Calculated properties

MoBe16Sn7Ge8As32 (P-4) was studied in r2SCAN (remark: the magnetic order is undecided), where its maximum magnetic moment on an individual atom equals 1.32 μ_B, its saturation magnetization equals 0.02 T and its min(E_non-FM) − EFM equals -1 meV per magnetic atom. Lu3Pd2Ga9 (001) (Immm) was studied in PBEsol, where its surface energy σ equals 1.20 J/m2. Within r2SCAN+rVV10, Pb9As4S15 (R3m) is found to have a G of 17 GPa and a modulus of elasticity of 43 GPa. Within r2SCAN, Mg4Ir7Ge6 (Im-3m) is found to have a crystallographic density Dx of 11.77 g/cm³, an energy of cohesion of 5.18 eV atom⁻¹ and an electronic density of states at the Fermi level N(EF) of 0.405 per eV per atom.